Sr2CaPd6Pt3 (space group R-3m) / DFT-r2SCAN / density of states at the Fermi level with spin-orbit coupling 0.80 per eV per atom
PdSbTe4 (space group P2/m) / r²SCAN+rVV10 / density of states at the Fermi level with spin-orbit coupling 0.46 per eV per atom
RhTh4Se2S (space group No. 10) / r²SCAN+rVV10 / density of states at the Fermi level with spin-orbit coupling 0.60 per eV per atom
Cu2NiIrO6 (space group R3) / r²SCAN+U / density of states at the Fermi level with spin-orbit coupling 0.16 per eV per atom
SrHfCu10 (space group No. 47) / DFT-r2SCAN / density of states at the Fermi level with spin-orbit coupling 0.46 per eV per atom
Sr2Y3Sn4 (space group No. 14) / DFT-r2SCAN / density of states at the Fermi level with spin-orbit coupling 0.23 per eV per atom
LiHg2CdF8 (space group P-1) / DFT-r2SCAN / density of states at the Fermi level with spin-orbit coupling 0.36 per eV per atom
Tl3PuBr8 (space group No. 21) / r²SCAN+rVV10 / density of states at the Fermi level with spin-orbit coupling 0.36 per eV per atom
FeNi12Pt3 (space group No. 123) / DFT-r2SCAN / density of states at the Fermi level with spin-orbit coupling 1.10 per eV per atom / cohesive energy including spin-orbit coupling 4.77 eV per atom
MgTiPtZn (space group No. 216) / DFT-r2SCAN / density of states at the Fermi level with spin-orbit coupling 0.44 per eV per atom / cohesive energy including spin-orbit coupling 3.87 eV per atom
ZrPtAl (space group No. 189) / DFT-r2SCAN / density of states at the Fermi level with spin-orbit coupling 0.63 per eV per atom / cohesive energy including spin-orbit coupling 5.92 eV per atom
La2IrSn2 (space group No. 12) / DFT-r2SCAN / density of states at the Fermi level with spin-orbit coupling 0.69 per eV per atom
V4IrGaC2 (space group No. 187) / DFT-r2SCAN / density of states at the Fermi level with spin-orbit coupling 0.50 per eV per atom
Mg2PtCu (space group No. 47) / DFT-r2SCAN / density of states at the Fermi level with spin-orbit coupling 0.29 per eV per atom / cohesive energy including spin-orbit coupling 3.58 eV per atom
YbGeTe3 (space group P-31m) / r²SCAN+rVV10 / density of states at the Fermi level with spin-orbit coupling 0.99 per eV per atom
Pd8SnAs2 (space group No. 12) / DFT-r2SCAN / density of states at the Fermi level with spin-orbit coupling 0.38 per eV per atom
Sr3PtZn3 (space group No. 12) / DFT-r2SCAN / density of states at the Fermi level with spin-orbit coupling 0.63 per eV per atom
YScPt4In2 (space group No. 187) / DFT-r2SCAN / density of states at the Fermi level with spin-orbit coupling 0.53 per eV per atom
Ir3Zn2 (space group No. 166) / DFT-r2SCAN / density of states at the Fermi level with spin-orbit coupling 0.39 per eV per atom / cohesive energy including spin-orbit coupling 4.57 eV per atom
HfAgGe (space group No. 139) / DFT-r2SCAN / density of states at the Fermi level with spin-orbit coupling 0.24 per eV per atom
CrFeIr6 (space group P4/mmm) / DFT-r2SCAN / density of states at the Fermi level with spin-orbit coupling 0.82 per eV per atom / cohesive energy including spin-orbit coupling 5.97 eV per atom
PrRe4Si2 (space group No. 65) / DFT-r2SCAN / density of states at the Fermi level with spin-orbit coupling 0.58 per eV per atom
ScPdAu (space group No. 63) / DFT-r2SCAN / density of states at the Fermi level with spin-orbit coupling 0.54 per eV per atom
Heusler MgNi2Sb / DFT-r2SCAN / density of states at the Fermi level with spin-orbit coupling 0.39 per eV per atom